crystal	symmetry	case	theory	remark	result
glassy InGaZnO4	-	O atom (bonded to 1 In, 1 Ga and 2 Zn at 1.83 to 2.28 Å), pristine, quenched model 2	r2SCAN with semicore states	such values missed their lab check; a learned potential made the glass	C_Q (e²qQ/h) of ¹⁷O 2.06 MHz
amorphous In-Zn oxide (In:Zn = 1:3)	-	Zn atom (neighbours O at 1.96, 2.01 and 2.03 Å; H at 1.67 Å; nearest metal Zn at 2.83 Å; 1.67 Å from the defect) at an O vacancy holding one H (charge +1; as H on metal; the missing O was bonded to 1 In and 3 Zn; nearest metals Zn at 1.9 Å, Zn at 1.9 Å, Zn at 2.5 Å, In at 2.7 Å and In at 3.3 Å)	r2SCAN	not checked against measurements; a learned potential made the glass; the structure isn't a minimum in HSE06; without the cell's charged background, about 0.2 eV higher per unit of positive charge; with the core hole its sign may differ	initial-state ΔBE(Zn 1s) vs. the Zn mean in the defect-free film 0.74 eV; initial-state ΔBE(Zn 1s) vs. the same atom without the defect 0.66 eV
a single Cu adatom on Mo(110) under 3% of biaxial tension	-	-	transition-state theory on RPBE with r2SCAN+rVV10's prefactor	not checked against measurements	per-path rate constant for hopping in the lowest-barrier direction at 25 °C 2.1e+08 s⁻¹; per-path rate constant for hopping in the lowest-barrier direction at 100 °C 1.2e+09 s⁻¹; per-path rate constant for hopping in the lowest-barrier direction at 250 °C 8.2e+09 s⁻¹; per-path rate constant for hopping in the lowest-barrier direction at 400 °C 2.4e+10 s⁻¹
aqueous equilibrium [MoO3(OH)]⁻ + C2H2O4 ⇌ [MoO2(C2O4)(OH)(H2O)]⁻	-	ligand, in any protonation state: oxalate	PBE0-D3(BJ)/SMD//B3LYP-D4 with 12 explicit outer waters	not checked against measurements, and ωB97M-V/SMD's mean absolute error on binding constants is 1.8 log units	decadic logarithm of Keq at 25 °C 3.2
tetragonal BaTiO3	-	Na replacing Ba (Na(Ba)), μi = μi(pure element) for every species	r2SCAN with HSE06 band edges	the perfect host is probably unstable at 0 K; not checked against measurements	defect formation energy at mid-gap 3.85 eV; ground-state defect charge for EF − EV = Eg/2 -1 e
TS of the oxidative addition Ru(C6H6)(g) + CH3OH(g) → RuH(C6H6)(CH3O)(g)	-	singlet-state reaction	ωB97X-D3(BJ)	-	length of the breaking O–H bond 1.20 Å; Mayer bond order of the breaking O–H bond 0.49; length of the developing ruthenium–oxygen bond 2.16 Å; Ru–O Mayer bond order (forming bond) 0.35; length of the developing ruthenium–hydrogen bond 1.73 Å; Ru–H Mayer bond order (forming bond) 0.49
polar orthorhombic (Pca21) Hf0.5Zr0.5O2 with Gd on 3.12% of the cation sites and F on 1.56% of the anion sites	-	stress-free, one quasi-random Zr16Hf15GdO63F cell, lowest unconstrained path found for polarization reversal in 32 formula units	r2SCAN+rVV10	4f levels left out	volume per cation at the transition state 33.50 Å^3; computed bandgap energy (at the transition state) 4.6 eV
gaseous ZrCl3(NEt2)	-	name: trichloro(diethylamido)zirconium	ωB97X-D3(BJ)	-	smallest zirconium–chlorine internuclear separation (central atom to ligand) 2.339 Å; longest centre–ligand distance r_max(Zr–Cl) 2.355 Å; interatomic distance d(Zr-N) 1.962 Å; smallest ∠(Cl–Zr–Cl) 110 °; ∠(Cl–Zr–Cl)_max 112 °; smallest angle between Zr–Cl and Zr–N bonds at the same Zr atom 106 °
the Si adatom on Si-terminated MnP-type NiSi(011)	-	ideal cut, lowest-energy termination	r2SCAN	not checked against measurements	Vineyard frequency prefactor, [100] crossing hop 1.4 THz; modulus of the imaginary normal-mode frequency at the saddle-point configuration, across [100] 1.9 THz
gas-phase dissociative electron attachment e⁻ + Se(vinyl)Cl → Se(vinyl) + Cl⁻	-	-	PBE0-D3(BJ)//ωB97X-D3(BJ)	not checked against measurements	thermodynamic threshold (T = 0 K) -0.95 eV
P substituting for one Ir atom at a depth of 4.4 Å in Ir(111)	-	-	rev-vdW-DF2	this method missed its lab check on pure metals	substitution energy of P for Ir (P referenced to gas-phase PH3 minus 3/2 H2, Ir to solid Ir) 1.04 eV
V_O–2H complex near the interface of a-HfO2 on a-In2O3	-	z = 6.5 Å into amorphous In2O3, with z = 0 at interface 1	HSE06	one site in one model; a lower structure may be missing; the passivant doesn't stay bonded at the defect; a nearby site is lower; a lower state of another sort isn't counted; includes a wider rearrangement of the stack; an unsure charge correction; not checked against measurements	binding energy against dissociation into 2 free H atoms (positive = bound), at EF = EV of amorphous In2O3 11.88 eV; passivation energy gain relative to 2 free H atoms (positive = bound), for a midgap Fermi level in a-In2O3 9.85 eV; E_bind(2 H) referenced to free atoms, positive for binding, at EF = EC of a-In2O3 7.81 eV
SiCl2OC(CH3)(CHC(CH3)(O)) surface species on (011)-oriented, Si-terminated IrSi (axes chosen so that b < a < c)	-	-	RPBE//rev-vdW-DF2	the same calculation in rev-vdW-DF2 missed its lab check; some starts fell apart, so it may be short-lived	formation energy with gas-phase CH4, H2O, SiH4, HCl and H2 molecules as reference 3.59 eV
Si–Br bond-breaking reaction of SiH2(SiH3)–Br, a cluster model for Si following halogen-based etching, with HF2⁻(aq)	-	3 additional explicit water molecules, 1 M etchant, associative mechanism	r2SCAN-D4/SMD//B3LYP-D4	this method missed its lab check; rough, as its top isn't a saddle	ΔG‡ at 25 °C (maximum rise in G from the reactants or any prior minimum) 30.5 kJ/mol; log10 of the Eyring rate constant per bond (s⁻¹) at 25 °C and 1 M etchant 7.5
HfCp(NMe2)3 adsorbed on bare Co(0001)	-	coverage 0.68 per nm², intact	r2SCAN+rVV10	-	deformation energy of the surface 0.75 eV; deformation energy of the adsorbate 1.39 eV; interaction energy of adsorbate and substrate frozen in their adsorbed geometries -4.41 eV; non-local dispersion part of the adsorption energy -1.36 eV
substitutional fluorine impurity (F_O) in amorphous In-Ga-Zn-O of composition In:Ga:Zn = 3:1:1	-	local environment of the original O: three Zn–O bonds (1.96, 2.06, 2.14 Å), one In–O bond (2.08 Å)	HSE06 (relaxed in HSE06)	a learned potential made the glass; not checked against measurements; one site in one model; the ion has left its site, so it's more like an interstitial near a neutral vacancy	trap depth Ec − Et (+1/-1) -0.77 eV
Al3Sc	Pm-3m	substitutional Zr solute on the Al site at a coherent (111) twin boundary	r2SCAN	not checked against measurements	E_seg at the site nearest the fault plane, negative for binding 0.007 eV; ΔE_seg (most favorable site near the fault, negative = segregation favored) -0.095 eV; change in fault energy per 1% of sites, estimated for a dilute random solid solution -6.7 mJ/m²
substitutional Si_(1−x)In_x (Fd-3m, x = 3.12%, [In] = 1.5×10²¹ cm⁻³)	-	neutral dopants in a periodic supercell, undoped r2SCAN lattice parameters, without SOC	r2SCAN	not checked against measurements; the mass is rough, as the band is strongly mixed	Fermi velocity relative to that of the undoped band, corrected for supercell zone folding 0.99
pristine m-ZrO2(-111)	-	ordered monolayer of the thiol C2H6S (R-SH → RS* + H*, R = ethyl, H* on a surface anion), molecular coverage 2.25 nm⁻², 1 per periodic cell	BEEF-vdW on rev-vdW-DF2 geometries	this kind of calculation missed its lab check; such changes were mostly too negative	work function change upon coating (vacuum level shift, no band bending) -0.68 eV
the gas-phase dissociative electron attachment e⁻ + SnI2 → SnI + I⁻	-	-	PBE0-D3(BJ)//ωB97X-D3(BJ)	not checked against measurements	thermodynamic threshold (T = 0 K) -0.28 eV
amorphous InZnO_x (In/Zn = 5/1)	-	In atom (neighbours O at 2.10, 2.13, 2.25, 2.32 and 2.38 Å; nearest metal In at 3.32 Å; 4.0 Å from the defect) at an O vacancy (charge +2; the missing O was bonded to 4 In; nearest metals In at 2.1 Å, In at 2.2 Å, In at 2.3 Å, In at 2.3 Å and In at 3.4 Å)	LAK ΔSCF on r2SCAN geometries	not checked against measurements; a learned potential made the glass; includes a lasting rearrangement of the glass; without the cell's charged background, about 0.2 eV higher per unit of positive charge	In 3d chemical shift in binding energy, referenced to the average of all In sites in the defect-free film 0.61 eV
5-layer stack of WSe2 in AbA CaC BcB CbC BcB stacking	-	stacking written from the bottom layer up, anion sites capitalized	r2SCAN+rVV10	not checked against measurements	conduction band edge Ec at 0.53 of the Γ–K distance from the zone center, relative to the vacuum level on the upper side -3.827 eV; fraction of the CBM probability density in layer 1 from the bottom 2 %; fraction of the CBM probability density in layer 2 from the bottom 12 %; fraction of the CBM probability density in layer 3 from the bottom 34 %; fraction of the CBM probability density in layer 4 from the bottom 37 %; fraction of the CBM probability density in layer 5 from the bottom 15 %
interstitial O2 molecule in 4:1:1 amorphous In-Ga-Zn oxide (ratio In:Ga:Zn)	-	charge -1, as a superoxide ion, with O bonded to In at 2.29 Å, Zn at 2.48 Å, and O bonded to In at 2.24 Å, Zn at 2.27 Å, In at 2.50 Å	r2SCAN	a learned potential made the glass	d(O–O) 1.334 Å; harmonic wavenumber of the highest localised defect vibration (host immobilised) 1120 cm⁻¹; ⟨q_Bader⟩ of those O atoms -0.42 e
amorphous SiO2 with 4.1 OH per nm²	-	reaction O-H* + HfCl4 → O-HfCl3* + HCl at a full inhibitor layer of butyltrihydroxysilane (bound by Si(nBu)(OH)3 + H* → SiC4H11O2* + H2O; 2.8 per nm²), 1.45 nm² cell, gas at 10 Pa	transition-state theory on optB88-vdW//r2SCAN+rVV10	not checked against measurements; one patch of a glass that a learned potential made; the slab has a lower form; with estimated vibrations	log10(net TOF / s⁻¹) at 150 °C, without competing reactions -1.9; log10(net TOF / s⁻¹) at 250 °C, without competing reactions 0.8; log10(net TOF / s⁻¹) at 350 °C, without competing reactions 2.3
NH2/NH-terminated β-Si3N4(0001) (6.0 NH2 nm⁻², 6.0 NH nm⁻²)	-	reaction N-H* + GaMe3 → N-GaMe2* + CH4 (first ligand exchange), cell cross-section 1.50 nm² parallel to the surface	rev-vdW-DF2//r2SCAN+rVV10	not checked against measurements	adsorption energy of the reactant before it reacts (negative values mean binding) -0.89 eV; reaction energy from separated reactants to separated products -0.90 eV; reaction energy to the adsorbed product state, referenced to the separated reactants, before desorption -1.01 eV; E_des (product) 0.11 eV
amorphous mixed oxide of indium, gallium and zinc in the atomic proportions 1:3:2	-	H atom (neighbours Zn at 1.69 Å (which has 3 O), Zn at 2.06 Å (4 O); nearest O at 2.79 and 2.85 Å) at interstitial H (charge -1; as H on metal; nearest metals Zn at 1.7 Å, Zn at 2.1 Å, Ga at 2.5 Å, In at 3.2 Å and Zn at 3.4 Å)	r2SCAN	such values missed their lab check, which had only other elements; a learned potential made the glass; usually not the lowest form at this charge	electric quadrupole coupling constant C_Q of the ²H nucleus 0.048 MHz; EFG asymmetry parameter η 0.15
O2 adsorbed on a free monolayer of h-BN	-	coverage 0.74 per nm², intact	RPBE-D3//r2SCAN+rVV10	not checked against measurements	binding energy to the surface (negative if bound) -0.09 eV
gas-phase reaction P(NMe2)3 + HF → PF(NMe2)2 + HNMe2	-	-	r2SCAN-D4//PBE0-D3(BJ)	not checked against measurements; the barrier from the reactants' complex may be much higher	ΔH^‡ at 298 K for one step, referenced to isolated reactants 43.4 kJ/mol
H:InP(001)-2×2	-	neutral Si atom on In's site, one H atom per surface dimer, 1.39 nm² supercell	rev-vdW-DF2//r2SCAN+rVV10	r2SCAN+rVV10 missed its lab check	segregation energy from the tenth atomic layer to the second atomic layer (negative if favourable) -0.24 eV; segregation energy from the tenth atomic layer to the fourth atomic layer (negative if favourable) -0.50 eV; segregation energy from the tenth atomic layer to the sixth atomic layer (negative if favourable) -0.13 eV; segregation energy from the tenth atomic layer to the eighth atomic layer (negative if favourable) -0.10 eV
MoSi2	I4/mmm	C11b-type structure, compressive loading in the [110] direction, uniaxial stress state	r2SCAN	-	lowest elastic wave modulus when strained 10% in compression 127.7 GPa; lowest elastic wave modulus when strained 14% in compression 107.4 GPa
bare TiN(100) versus amorphous SiO2 with 4.1 OH per nm²	-	initial uptake of tricarbonyl(trimethylenemethane)ruthenium after the inhibitor hexafluoroacetylacetone (enol) (100 Pa; a full layer wherever it stays), precursor at 10 Pa	transition-state theory on optB88-vdW//r2SCAN+rVV10 (no better than guessing on published processes)	r2SCAN+rVV10 missed its lab check on sticking probabilities; first steps on ideal surfaces, not a film's selectivity; one patch of a glass that a learned potential made; the limits are for a further step that takes 1 s or no time; the reference surface relaxed to a lower form; the slab has a lower form; this approach missed its lab check on selectivity; uptake on TiN(100) may be too low	lower limit of lg(r_TiN(100)/r_SiO2) at 250 °C -34.0; lower limit of lg(r_TiN(100)/r_SiO2) at 350 °C -28.6; upper estimate of the log10 relative uptake rate, TiN (100) versus SiO2, at 250 °C -31.7; upper estimate of the log10 relative uptake rate, TiN (100) versus SiO2, at 350 °C -24.7
monolayer InSe on a polar monolayer of α-In2Se3-type Al2Te3	-	1×1 on 1×1 cells, the polar layer strained to fit, the polar layer's dipole away from InSe, which lies on its sixfold side	HSE06 on r2SCAN+rVV10 geometries	not checked against measurements	computed bandgap energy 1.3 eV